Simulation summary

* pristine Co(0001), surface Co atom (bonded to 9 Co, and to 2 F of the adsorbate; 0.1 Å above the adsorbate-free surface's top heavy atom) beside the adsorbed product of the step WF5* → WF4* + F* (earlier: WF6 dissociates at its bond to F), surface coverage 1.19 nm⁻²: PBEsol ΔSCF on r²SCAN+rVV10 geometries (remark: its lab check passed, but had no case like this; its calibration, in a metal, may not carry over; the product may have lower forms; about the mean of a spin-split line) core-level Co 2p3/2 binding energy (from the Fermi level, calibrated to one measured line) 778.20 eV
* an isolated pair of neutral Lu and Hg atoms, lowest electronic state found, relative to the separate atoms: scalar-relativistic CCSD(T) (remark: not checked against measurements) interaction energy (2.6 Å apart) 0.058 eV, interaction energy (2.8 Å apart) -0.210 eV
* reaction Rh(hfac)(CO)2* → Rh(CF3C(O)CC(CF3)O)(CO)2* + H* on Rh(211) precovered with 10.1 H per nm², 1.78 nm² cell, hfac: hexafluoroacetylacetonate: optB88-vdW//rev-vdW-DF2 (remark: the same calculation in rev-vdW-DF2 missed its lab check on clean surfaces' barriers; the barrier may be far too high, as the path may not begin at the reactant's lowest pose; it binds differently on the clean surface) energy of the transition state less that on the clean surface, both relative to the gas 1.00 eV
* SnS-type SnSiSSe monolayer with an upper Si–Se sublayer and a lower Sn–S sublayer, nonpolar reference, fully relaxed: PBEsol (remark: not checked against measurements) energy relative to the polar form 42.22 meV per 4-atom cell
* a shorted capacitor of wurtzite Al0.67Sc0.33N (0001) between Al(111) electrodes, 8 cation planes thick, ordered alloy with zigzag chains of the rarer cation, fcc Al strained to fit the film, abrupt single-domain model, polarized from bottom to top, with one N vacancy in the outermost layer at the top interface, one per 55 Å², neutral cell, planes counted from the interface that the polarization points away from: r²SCAN+rVV10 (remark: not checked against measurements; an electrode reconstructed) mean cation Bader charge in cation plane 7 2.21 e, mean cation Bader charge in cation plane 8 1.71 e
* 4H-SiC (P63mc), vanadium (V, which isn't a vacancy) on Si's site next to interstitial H, 4H polytype, charge +2, on the Si site with 4 C at 1.88 to 1.89 Å, atom: Si with 4 C at 1.84 to 1.97 Å and 1 V at 2.52 Å, 2.5 Å from the defect: HSE06 ΔSCF on r²SCAN geometries (remark: such values missed their lab check; the frozen core may make Si's shifts 10 to 20% too large) core-level Si 2p binding-energy shift (relative to the same site in the perfect crystal) 1.19 eV, core-level Si 2p binding-energy shift (relative to the mean over Si's sites in the perfect crystal) 1.21 eV
* Si–H bond cleavage in the silicon cluster model Si(SiH₃)₃-H by HF₂⁻ in aqueous solution, +1 explicit H2O, [etchant] = 1 M, associative route: DLPNO-CCSD(T)/CBS//B3LYP-D4 plus ωB97M-V/SMD solvation (remark: this method missed its lab check; with so few waters the separated reactants lie too high, so the etchant seems too reactive) Gibbs energy of the reactant complex relative to the separated reactants (25 °C) 35.6 kJ/mol, Gibbs energy of the first transition state relative to the separated reactants (Si-F forms, 25 °C) 78.5 kJ/mol, Gibbs energy of the intermediate relative to the separated reactants (adduct, 25 °C) 73.1 kJ/mol, Gibbs energy of the product complex relative to the separated reactants (25 °C) -26.2 kJ/mol
* a-Hf₂Si₂O₅N₂, reaction Si-O + HCl → Si-Cl + H-O of one molecule with one Si-O bond, product state of a bond of 1.62 Å taken as typical, attacked Si having 4 O neighbours, leaving O having 1 Si and 2 Hf neighbours at 125° and 126° from the bond: r²SCAN+rVV10 (remark: a learned potential made the glass; other bonds change too; the molecule falls apart with no barrier; the attacked bond doesn't fully break) distance from the attacked Si to the leaving O 1.67 Å, distance from the attacked Si to the molecule's Cl 2.38 Å, distance from the molecule's Cl to the transferred H 2.97 Å, distance from the leaving O to the transferred H 0.99 Å